When the O atom (of those within 4 Å) whose 1s level changes most at an O vacancy holding one H (charge -1; with two electrons trapped on metals) in amorphous In-Ga-Zn oxide (In:Ga:Zn = 4:1:1) is calculated with HSE06 ΔSCF on r2SCAN geometries (remark: not checked against measurements; a learned potential made the glass; without the cell's charged background, about 0.2 eV higher per unit of positive charge; most sites may ionize in a larger cell; some sites aren't minima in HSE06; some sites include a lasting rearrangement of the glass; most sites are probably less stable than at charge +1), the average O 1s binding energy shift of the 3 O atoms coordinated by 4 In, with respect to the O average in the defect-free film is -0.37 eV. When a complex of a Cu interstitial defect and an In-on-Hf substitution in monoclinic HfO2 (P2_1/c) (in its lowest form at each charge) is calculated with HSE06 (remark: not checked against measurements), the lowest principal elastic dipole moment at charge +2 and E_F = E_v (positive sign: defect expands the lattice) is 7.2 eV, the P_2 (principal elastic dipole components ordered P_1 ≤ P_2 ≤ P_3, positive = expansive), q = +2, E_F = E_VBM is 12.3 eV and the P_max(q = +2, E_F = E_VBM), largest eigenvalue of the elastic dipole tensor (positive = expansion) is 16.1 eV. We ran PBEsol on HSE06 geometries on F on O's site next to Ti on Hf's site in HfSiO4 (I41/amd) (charge 0, spin 1/2, about Cs symmetry, nucleus: Si with 4 O at 1.63 to 1.64 Å, 3.58 Å from the atom with the most spin) and found that its N↑ − N↓ in the atom's Voronoi cell is 0.001 electrons. When a Sb-on-Te substitution in cubic CdTe is calculated with r2SCAN+rVV10 with HSE06 band edges (remark: a further charge may be stable; this method missed its lab check), the upper limit of the stable charge-state range is 0.00 e and the lowest stable charge state is -1 e.